| compound | system | functional | remark | result |
|---|---|---|---|---|
| interstitial Cu at the Σ7 (321)[-111] symmetric tilt grain boundary in diamond-cubic Si | most stable site, charge 0, one solute atom per 1.66 nm² | r2SCAN | - | d_min(Cu-Si) at the Cu solute 2.32 Å; Bader partial charge of the Cu impurity atom -0.01 e; atomic magnetic moment of the Cu solute, Hirshfeld partitioning 0.13 μB; Voronoi atomic volume of segregated Cu 20.4 Å3 |
| Cu occupying Ru sites at the coincidence-lattice interface of RuAl(110) against Si-terminated SiC(111) of the 3C polytype | optimal segregation site, A = 1.64 nm² per solute, coincidence lattice of 13:20 surface meshes, azimuthal rotation 16.1°, SiC strained by 0.8% and -1.3% | r2SCAN | an idealized interface, with no sites tried inside the SiC; the host has moments that may be an artifact | d_min(Cu-Si) at the Cu solute 2.47 Å; d_min(Cu-Al) at the Cu solute 2.51 Å; d_min(Cu-Ru) at the Cu solute 2.79 Å; d_min(Cu-C) at the Cu solute 3.26 Å; Bader partial charge of the Cu impurity atom -0.72 e; atomic magnetic moment of the Cu solute, Hirshfeld partitioning 0.00 μB |
| substitutional Cu on W sites at the WSi2(110)/TiN(111) interface (tetragonal WSi2, Ti-terminated TiN) | optimal segregation site, A = 0.71 nm² per solute, coincidence lattice of 4:9 surface meshes, azimuthal rotation 0.2°, TiN strained by 1.2% and 0.4% | r2SCAN | an idealized interface, with no sites tried inside the TiN | d_min(Cu-Si) at the Cu solute 2.32 Å; d_min(Cu-Ti) at the Cu solute 2.62 Å; d_min(Cu-W) at the Cu solute 2.95 Å; Bader partial charge of the Cu impurity atom -0.45 e; atomic magnetic moment of the Cu solute, Hirshfeld partitioning 0.00 μB; Voronoi atomic volume of segregated Cu 13.4 Å3 |